Simulation summary

| crystal | space group | method | result |
|---|---|---|---|
| Cu$_{10}$ZnFe$_4$Sn$_5$S$_{20}$ | I$\bar{4}$2m, no. 121 | DFT (r2SCAN) | mean Bader basin volume (Cu) 13.8 Å³; mean Bader basin volume (Zn) 13.3 Å³; mean Bader basin volume (Fe) 13.1 Å³; mean Bader basin volume (Sn) 18.8 Å³; mean Bader basin volume (S) 24.6 Å³ |
| AgRuF$_7$ | P2$_1$/c, no. 14 | r2SCAN+rVV10 | mean Bader basin volume (Ag) 15.0 Å³; mean Bader basin volume (Ru) 9.3 Å³; mean Bader basin volume (F) 13.8 Å³ |
| TlCuCoCl$_5$ | P1, no. 1 | r2SCAN+U+rVV10 | mean Bader basin volume (Tl) 30.2 Å³; mean Bader basin volume (Cu) 11.2 Å³; mean Bader basin volume (Co) 12.7 Å³; mean Bader basin volume (Cl) 28.3 Å³ |
| Co$_{12}$Pt$_{17}$ | I$\bar{4}$3m, no. 217 | DFT (r2SCAN) | mean Bader basin volume (Co) 9.9 Å³; mean Bader basin volume (Pt) 16.4 Å³ |
| Hf$_4$Ni$_2$Al$_5$ | P2/m, no. 10 | DFT (r2SCAN) | mean Bader basin volume (Hf) 15.4 Å³; mean Bader basin volume (Ni) 17.9 Å³; mean Bader basin volume (Al) 18.5 Å³ |
| C$_2$H$_6$N$_2$S | P$\bar{1}$, no. 2 | r2SCAN+rVV10 | mean Bader basin volume (C) 8.0 Å³; mean Bader basin volume (H) 4.7 Å³; mean Bader basin volume (N) 14.7 Å³; mean Bader basin volume (S) 31.1 Å³ |
| Ag$_3$BrF$_5$ | C2/m, no. 12 | DFT (r2SCAN) | mean Bader basin volume (Ag) 16.1 Å³; mean Bader basin volume (Br) 28.3 Å³; mean Bader basin volume (F) 14.4 Å³ |
| C$_{12}$H$_{18}$MoN$_6$O$_3$ | R$\bar{3}$, no. 148 | r2SCAN+rVV10 | mean Bader basin volume (Mo) 9.8 Å³; mean Bader basin volume (C) 9.6 Å³; mean Bader basin volume (O) 17.2 Å³; mean Bader basin volume (N) 11.8 Å³; mean Bader basin volume (H) 5.7 Å³ |
| TiRe | Pm-3m | DFT (r2SCAN) | mean Bader basin volume (Ti) 9.0 Å³; mean Bader basin volume (Re) 20.9 Å³ |
| Zr$_2$MnCoIr$_2$Al$_2$ | P$\bar{4}$m2, no. 115 | DFT (r2SCAN) | mean Bader basin volume (Zr) 12.5 Å³; mean Bader basin volume (Mn) 14.1 Å³; mean Bader basin volume (Co) 14.8 Å³; mean Bader basin volume (Ir) 27.4 Å³; mean Bader basin volume (Al) 8.0 Å³ |
| Fe$_3$Rh$_2$Ir$_3$ | Pmmm, no. 47 | DFT (r2SCAN) | mean Bader basin volume (Fe) 9.6 Å³; mean Bader basin volume (Rh) 14.5 Å³; mean Bader basin volume (Ir) 16.5 Å³ |
| Y3Ag4In2 | C2/m | DFT (r2SCAN) | mean Bader basin volume (Y) 17.1 Å³; mean Bader basin volume (Ag) 25.7 Å³; mean Bader basin volume (In) 26.8 Å³ |
| Sr2FeSnO6 | P4/mmm | r2SCAN+U | mean Bader basin volume (Sr) 16.0 Å³; mean Bader basin volume (Fe) 6.8 Å³; mean Bader basin volume (Sn) 9.0 Å³; mean Bader basin volume (O) 12.8 Å³ |
| Nb$_2$Pd | Fmmm, no. 69 | DFT (r2SCAN) | mean Bader basin volume (Nb) 16.2 Å³; mean Bader basin volume (Pd) 18.0 Å³ |
| CeAgCl$_5$ | C2/c, no. 15 | r2SCAN+rVV10 | mean Bader basin volume (Ag) 20.8 Å³; mean Bader basin volume (Ce) 17.8 Å³; mean Bader basin volume (Cl) 31.0 Å³ |
| MgCr$_4$Se$_8$ | F$\bar{4}$3m, no. 216 | DFT (r2SCAN) | mean Bader basin volume (Mg) 6.6 Å³; mean Bader basin volume (Cr) 10.7 Å³; mean Bader basin volume (Se) 29.6 Å³ |
| CsPuSF$_2$ | Cmcm, no. 63 | DFT (r2SCAN) | mean Bader basin volume (Cs) 35.5 Å³; mean Bader basin volume (Pu) 20.2 Å³; mean Bader basin volume (S) 33.2 Å³; mean Bader basin volume (F) 16.9 Å³ |
| Ca$_3$Te$_2$Se | Immm, no. 71 | r2SCAN+rVV10 | mean Bader basin volume (Ca) 14.5 Å³; mean Bader basin volume (Te) 47.6 Å³; mean Bader basin volume (Se) 40.8 Å³ |
| KNa$_2$PbF$_8$ | P2/m, no. 10 | DFT (r2SCAN) | mean Bader basin volume (K) 20.2 Å³; mean Bader basin volume (Na) 8.5 Å³; mean Bader basin volume (Pb) 13.0 Å³; mean Bader basin volume (F) 17.3 Å³ |
| NaCaBiO3 | C2/c | DFT (r2SCAN) | mean Bader basin volume (Na) 8.1 Å³; mean Bader basin volume (Ca) 11.7 Å³; mean Bader basin volume (Bi) 18.3 Å³; mean Bader basin volume (O) 16.0 Å³ |
| Sr5Pd2Au2 | Cmce | DFT (r2SCAN) | mean Bader basin volume (Sr) 21.5 Å³; mean Bader basin volume (Pd) 37.7 Å³; mean Bader basin volume (Au) 44.6 Å³ |
| CaPdGa$_3$ | I4mm, no. 107 | DFT (r2SCAN) | mean Bader basin volume (Ca) 14.3 Å³; mean Bader basin volume (Pd) 24.0 Å³; mean Bader basin volume (Ga) 19.3 Å³ |
| Fr2Pb2Ge2O7 | P-3m1 | DFT (r2SCAN) | mean Bader basin volume (Fr) 37.3 Å³; mean Bader basin volume (Pb) 29.2 Å³; mean Bader basin volume (Ge) 8.3 Å³; mean Bader basin volume (O) 17.2 Å³ |
| KCeCoF$_6$ | P$\bar{3}$1c, no. 163 | r2SCAN+U | mean Bader basin volume (K) 20.4 Å³; mean Bader basin volume (Ce) 19.3 Å³; mean Bader basin volume (Co) 9.3 Å³; mean Bader basin volume (F) 17.8 Å³ |